Calculated properties

compound	symmetry	theory	result
orthorhombic Ir5Pt	Cmmm, No. 65	SevenNet-l3i5 (machine-learned potential)	minimum optical phonon frequency ω_min at the Γ point (imaginary modes negative) 83.60 cm⁻¹
orthorhombic Rh2Cu3Pt3	C222, No. 21	OFR2	density of states within about 0.2 eV of the Fermi energy 1.227 states/eV per atom